Computed values

Q: What does PBEsol on HSE06 geometries give for Ti on Si's site next to interstitial O in 4H-SiC [P63mc] (4H polytype, charge -1, spin 1/2, on the quasi-cubic site of Si, about Cs symmetry, nucleus: C with 4 Si at 1.86 to 1.90 Å, 4.68 Å from the atom with the most spin, mean of 2 alike) (remark: this charge is never the stable one; sensitive to the k-mesh)?
A: The isotropic ¹³C hyperfine coupling a is 24.2 MHz, the axial ¹³C hyperfine coupling b (A∥ = a + 2b) is 0.72 MHz and the net spin on the atom (in its Voronoi cell) is 0.010 electrons.

Task: estimate the PBEsol on HSE06 geometries result for the point defect Ti(C) in cubic diamond (carbon) (charge +1, spin 1/2, about C1 symmetry, nucleus: C with 4 C at 1.52 to 1.55 Å, 3.86 Å from the atom with the most spin, the higher in isotropic coupling's size of 2 such).
Answer: isotropic ¹³C hyperfine coupling a 7.99 MHz, axial ¹³C hyperfine coupling b (A∥ = a + 2b) 3.13 MHz and net spin on the atom (in its Voronoi cell) 0.022 electrons